formula; symmetry; case; method; remark; E_vac − EF [eV]
CuTiHf; I4mm; (110) surface, 8.6 Å slab; r2SCAN meta-GGA; -; 4.03
YHf2N3; -; (11-20) film, about 10 Å thick (on the ordered crystal's own axes); GGA-PBEsol; -; 2.99
Sn₂Gd; Cmcm; (010) surface, 8.1 Å slab; PBEsol+U+SOC; -; 4.10
Ga₄IrFeY₂; Amm2; (110) surface, 8.9 Å slab; GGA-PBEsol; not the ground state; 4.04
PdMgF₄; -; (010) thin film, ~13 Å slab cut parallel to {110} of the tetragonal parent structure, with H occupying the outermost F sites; SG4; -; 5.73
GaRh₆Sc₅; Immm; (001) surface, 6.7 Å slab; GAM; -; 3.92
Ga₂Ru₂La₂C; -; (100) thin film, ~13 Å thick, indexed on the ordered crystal's axes, outermost Ga replaced by In; HSE12s+SOC; -; 3.71
Ta₃Te₄; P6₃/m; (0001) surface, 7.1 Å slab; HSE06 hybrid DFT; -; 4.79
Ga₄Rh; P-42₁c; (001) surface, 6.5 Å slab; GGA-PBEsol; -; 4.49
β-polonium; -; (10-11) surface, 13.1 Å slab; HSE06 hybrid DFT; -; 4.61
BiAu₄Pd₄; I4/mmm; (110) surface, 12.3 Å slab; v2-sregTM; -; 5.06
PdNi2Si4; R-3m; (11-20) surface, 9.1 Å film; HSE06 hybrid DFT; -; 4.74